When the (110) face of γ-CuTi-type AgZr (7.3 Å slab) is calculated with rev-vdW-DF2 (remark: doubtful: it includes the strain energy of another functional's geometry), the surface energy is 1.7 J/m².
We ran MEAM (force field) on the (001) face of AuCd-type PtMo (14.7 Å slab) and found that its surface energy is 2.1 J/m².
When the (101) face of tetragonal IrCoSi4 (P4/mmm, tetragonal) (6.4 Å slab) is calculated with DFT-PBE, the surface energy is 1.1 J/m².
When the (001) face of orthorhombic Ru2Si (Pnma, orthorhombic) (3.7 Å slab) is calculated with optB86b-vdW (remark: doubtful: it includes the strain energy of another functional's geometry), the surface energy is 2.7 J/m².
We ran DFT-PBEsol on the (001) surface of tetragonal WSi2 (I4/mmm) (11.7 Å film) and found that its surface energy is 2.8 J/m².
We ran DFT-PBEsol on the (100) face of tetragonal RuSrBaO4 (I4mm, tetragonal) (3.9 Å slab) and found that its surface energy is 0.8 J/m².
We ran DFT (LDA) on the (111) face of cubic ZnAu3 (Pm-3m, cubic) (9.3 Å slab) (remark: doubtful: it includes the strain energy of another functional's geometry) and found that its surface energy is 1.3 J/m².
When the (100) surface of ZrO2 (P42/nmc) (5.4 Å film) is calculated with DFT-PBE (remark: doubtful: it includes the strain energy of another functional's geometry), the surface energy is 1.6 J/m². When ZrO2 (tetragonal, P42/nmc) is measured, the mean surface energy is 0.9 J/m² (powder, nanostructure, surface enthalpy, nanocrystalline, area from XRD crystallite size, oxide melt solution calorimetry).